Calculations on interstitial H near the interface of amorphous HfO2 on amorphous SiO2 (2.5 Å into the amorphous SiO2 from interface 2, bonded to 1 O at charge +1, bonded to 1 Si at charge -1) with HSE06 (remark: one site in one model; a metastable level; includes a wider rearrangement of the stack; the H stays a proton, with its electrons on the stack's own atoms; not converged with the cell's size; this method missed its lab check) yield a (0/-1) charge transition level above the VBM of amorphous HfO2 of 2.41 eV, an energy from the 0/-1 transition level up to the amorphous HfO2 CBM of 3.15 eV, a (0/-1) charge transition level above the VBM of amorphous SiO2 of 2.90 eV and an energy from the 0/-1 transition level up to the amorphous SiO2 CBM of 4.57 eV.
With HISS, we obtain for oxygen vacancy near the a-HfO2/a-Al2O3 interface (3.0 Å into the amorphous HfO2 from interface 2, at a site bonded to 2 Hf) (remark: one site in one model; the same calculation in HSE06 missed its lab check) a (+1/0) charge transition level above the VBM of amorphous HfO2 of 4.82 eV.
With HSE06, we obtain for oxygen vacancy near the a-HfO2/a-InGaZnO4 interface (0.0 Å into the amorphous HfO2 from interface 1, at a site bonded to 2 Hf + 1 In + 1 Zn) (remark: one site in one model; one charge is only metastable; includes a wider rearrangement of the stack; not converged with the cell's size; a lower structure may be missing; this method missed its lab check) a (+2/0) charge transition level above the VBM of amorphous HfO2 of 3.15 eV and an energy from the +2/0 transition level up to the amorphous HfO2 CBM of 2.41 eV.
Calculations on H interstitial near the Si(001) interface with HfO2 (0.3 Å into the Si from interface 1, the upper (001) face of Si against HfO2, bonded to 1 O at charge +1, bonded to 2 Hf at charge -1) with HSE06 (remark: one site in one model; one charge is only metastable; a lower state of another sort isn't counted; its depth differs with its charge; this method missed its lab check) yield a (0/-1) charge transition level above the VBM of amorphous HfO2 of 1.95 eV and an energy from the 0/-1 transition level up to the amorphous HfO2 CBM of 3.61 eV.
Calculations on a near-interface hydrogen interstitial in a-HfO2/ML-WS2 (0.4 Å into the monolayer WS2 from interface 2, bonded to 1 O at charge +1, bonded to 1 Hf at charge -1) with HSE06+D3(BJ) (remark: one site in one model; one charge is only metastable; this method missed its lab check) yield a (+1/-1) charge transition level above the VBM of amorphous HfO2 of 3.94 eV and an energy from the +1/-1 transition level up to the amorphous HfO2 CBM of 1.61 eV.
Calculations on oxygen vacancy near the a-HfO2/a-InGaZn4O7 interface (3.1 Å into the amorphous HfO2 from interface 2, at a site bonded to 3 Hf + 1 Zn) with HSE06 (remark: one site in one model; one charge is only metastable; a nearby site is lower; a lower state of another sort isn't counted; not converged with the cell's size; a lower structure may be missing; this method missed its lab check) yield a (+2/0) charge transition level above the VBM of amorphous HfO2 of 3.75 eV and an energy from the +2/0 transition level up to the amorphous HfO2 CBM of 1.80 eV.
Calculations on oxygen vacancy near the a-HfO2/a-InGa3Zn2O8 interface (1.0 Å into the amorphous HfO2 from interface 1, at a site bonded to 3 Hf) with HSE06 (remark: one site in one model; one charge is only metastable; includes a wider rearrangement of the stack; a lower structure may be missing; this method missed its lab check) yield a (+2/0) charge transition level above the VBM of amorphous HfO2 of 4.01 eV and an energy from the +2/0 transition level up to the amorphous HfO2 CBM of 1.54 eV.
With HSE06, we obtain for Zn_Hf near the a-HfO2/a-In3GaZn2O8 interface (5.8 Å into the amorphous HfO2 from interface 2, at a site bonded to 6 O) (remark: one site in one model; a metastable level; this method missed its lab check) a (-1/-2) charge transition level above the VBM of amorphous HfO2 of 1.08 eV and an energy from the -1/-2 transition level up to the amorphous HfO2 CBM of 4.48 eV.
Calculations on an O vacancy in the near-interface region of amorphous HfO2 on a single MoS2 layer (5.2 Å into the amorphous HfO2 from interface 1, at a site bonded to 4 Hf) with HSE06+D3(BJ) (remark: one site in one model; one charge is only metastable; a nearby site is lower; a lower state of another sort isn't counted; not converged with the cell's size; a lower structure may be missing; this method missed its lab check) yield a (+2/0) charge transition level above the VBM of amorphous HfO2 of 3.71 eV and an energy from the +2/0 transition level up to the amorphous HfO2 CBM of 1.84 eV.